Calculated properties

formula, case, functional, remark, result
otherwise H-covered Si(110), "band of the scissor of NH2 bonded to Si (one mode per cell) at the reacting site after the step NH3(g) → NH2* + H* (at two bonded surface atoms (bare Si and bare Si)), 1.3 nm² cell", DFT-PBEsol, "not checked against measurements; the product may have lower forms; rough, from few k-points", in-plane IR intensity per cell (x + y) 42 km/mol
(101) surface of α-cristobalite SiO2 with 4.9 Q³ silanols/nm², "band of the Mo-Cl stretch of Cl bonded to Mo (mixed with the skeletal bend at Mo bonded to three Cl and two O; one mode per cell) at the reacting site after the step O-MoCl4* + H2O → O-MoCl3(OH)* + HCl (earlier: MoCl5 binds at O-H and loses Cl as HCl), 1.6 nm² cell", r2SCAN+rVV10, "not checked against measurements; the product may have lower forms; less sure, as it couples to atoms that were held", per-cell infrared absorption intensity for light polarized normal to the surface 44 km/mol